Computed values

With r2SCAN meta-GGA, we obtain for double perovskite CaO₆Sr₂Te a computed direct gap E_g^dir of 4.38 eV.